Simulation summary

formula & space group & case & theory & remark & result & observed \\
\hline
Ge3Sb4Se9S3 & R3c & - & DFT (r2SCAN) & - & crystallographic density D$_{x}$ 4.91 g cm⁻³; ΔE vs. competing phases 58 meV atom⁻¹; energy of cohesion 3.08 eV per atom & - \\
GaSi$_{2}$PO$_{2}$N$_{4}$ & P1 & - & DFT (r2SCAN) & - & net magnetization 0.00 Bohr magnetons per atom & - \\
Cd$_{3}$BeSe$_{4}$ & P-43m & - & r2SCAN+rVV10 & - & volume per atom 25.1 Å^3/atom & - \\
SrCaBr$_{2}$F$_{2}$ & P4mm & - & r2SCAN+rVV10 & - & ΔH$_{f}$ -3.37 eV per atom & - \\
Hg$_{2}$GeSe$_{4}$ & Pc & - & r2SCAN+rVV10 & - & net magnetization 0.00 Bohr magnetons per atom & - \\
ordered AlTe$_{0.5}$Se$_{0.5}$ & R3m & - & r2SCAN+rVV10 & - & calculated bandgap energy 1.35 eV & - \\
B4 Co7 Zn1 & Amm2, No. 38 & - & DFT (r2SCAN) & - & site magnetic moment (max.) 1.51 μB; magnetization 0.86 T; magnitude of the spin polarisation of the Fermi-level density of states 47 %; energy of the lowest non-ferromagnetic order relative to the ferromagnetic state 23 meV per magnetic atom & - \\
BeAl4Te7 & P21 & - & HSEsol & - & calculated bandgap energy 1.98 eV & - \\
GaAlGe$_{2}$Si$_{4}$Te$_{2}$ & P3m1 & - & hybrid DFT (HSE06) & - & calculated bandgap energy 1.27 eV & - \\
RbNbO3 & Cc & - & DFT (r2SCAN) & - & crystallographic density D$_{x}$ 4.85 g cm⁻³; ΔE vs. competing phases 39 meV atom⁻¹; energy of cohesion 5.83 eV per atom & - \\
Ag2MgGeTe4 & I-4 & - & r2SCAN+rVV10 & - & modulus of rigidity (G) 13 GPa; tensile modulus 36 GPa & - \\
ordered Hg$_{0.5}$Cd$_{0.5}$As$_{2}$ & F222 & - & r2SCAN+rVV10 & - & ΔH$_{f}$ -0.04 eV per atom & - \\
CsHgInSe$_{3}$ & C2/c & - & r2SCAN+rVV10 & - & net magnetization 0.00 Bohr magnetons per atom & - \\
Fe$_{2}$TaW$_{3}$O$_{12}$ & P-1 & - & DFT (r2SCAN) & - & volume per atom 11.8 Å^3/atom & - \\
HfTiO4 & P2/c & - & G₀W₀@r2SCAN (with r2SCAN's spin-orbit coupling added) & - & calculated minimum direct band gap (G0W0+SOC) 5.19 eV; calculated E$_{g}$,dir − E$_{g}$ (G0W0+SOC) 0.02 eV & - \\
Ruddlesden-Popper Ba$_{2}$SnO$_{4}$ & - & - & G0W0 with the Bethe-Salpeter equation (from r2SCAN) & - & lowest G₀W₀-BSE excitation energy at Q = 0 4.89 eV; calculated exciton binding energy E$_{b}$ accounted for in the optical band gap 0.38 eV & - \\
PdB$_{5}$P$_{7}$O$_{26}$ & P2 & - & DFT (r2SCAN) & - & crystallographic density D$_{x}$ 2.98 g cm⁻³; ΔE vs. competing phases 47 meV atom⁻¹; energy of cohesion 5.69 eV per atom & - \\
NaC$_{6}$ & Immm & - & DFT (r2SCAN) & - & modulus of rigidity (G) 87 GPa; tensile modulus 211 GPa & - \\
Mo$_{2}$O$_{3}$ & R-3c & (01-12) slab & DFT (r2SCAN) & - & γ$_{surf}$ 1.86 J/m² & - \\
α-B$_{6}$O & - & - & DFT (r2SCAN) & - & ΔH$_{f}$ -0.75 eV per atom & - \\
Zr2AlSi & Amm2 & - & r2SCAN+rVV10 & - & hyperbolic bandwidth 0.00 eV; chroma 1; CIELAB lightness 74; red–green coordinate a* -1; b* component in CIE L*a*b* color space 1; minimum principal-axis plasma energy ħω_p,min 3.20 eV & - \\
SrMgH$_{4}$ & Cmc2$_{1}$ & - & r2SCAN+rVV10 & - & calculated min. direct gap 3.64 eV & - \\
Ta$_{6}$AuIn & F4$_{1}$32 & - & DFT (r2SCAN) & - & modulus of rigidity (G) 66.2 GPa; tensile modulus 179 GPa & - \\
H-phase Ti$_{2}$AlC & - & - & DFT (r2SCAN) & - & crystallographic density D$_{x}$ 4.03 g cm⁻³; ΔE vs. competing phases -13 meV atom⁻¹; energy of cohesion 5.94 eV per atom; DOS(E$_{F}$) 0.31 per eV per atom & density = 4.1 g/cm³ (211 MAX phase) \\
Y$_{3}$Zr$_{9}$Pt$_{9}$Au$_{3}$Sb$_{16}$ & R3m & - & an independent-particle absorption spectrum (r2SCAN, shifted to HSE06's gap) & - & calculated absorption onset relative to the band gap 0.33 eV; birefringence (λ = 589 nm) 0.458; 589 nm refractive index 4.27 & - \\
Po$_{3}$Te$_{2}$ & R-3m & (0001) slab & r2SCAN+rVV10 & - & γ$_{surf}$ 0.41 J/m² & - \\
ordered Hf$_{0.25}$Ti$_{0.75}$ & P6/mmm & - & DFT (r2SCAN) & - & calculated bandgap energy 0.00 eV & - \\
CsCuZnTiSe$_{4}$ & P2 & - & HSEsol & - & volume per atom 30.7 Å^3/atom & - \\
NaTaSi$_{2}$O$_{7}$ & Pc & - & DFT (r2SCAN) & - & ΔH$_{f}$ -2.95 eV per atom & - \\
ZnO & F-43m & temperature: 300, grain: 20 & DFT (r2SCAN) & - & c-axis lattice thermal conductivity at 300 K from the Boltzmann transport equation with r2SCAN 53.00 W/(m K) & ZnO (P63mc): thermal conductivity = 54 W/(m K) (single crystal, along c, 300 K) \\
Cu$_{2}$Be$_{13}$Te$_{14}$ & Pm & (0 1 0) slab & r2SCAN+rVV10 & - & γ$_{surf}$ 0.63 J/m² & - \\
ZnAlAsTe & Pmn21 & - & G0W0 with the Wannier-Mott model (from r2SCAN) & with the binding by the Wannier-Mott model & calculated optical gap E$_{opt}$ from G_0W_0 plus the Bethe-Salpeter equation 2.56 eV; lowest G₀W₀-BSE excitation energy at Q = 0 2.56 eV & - \\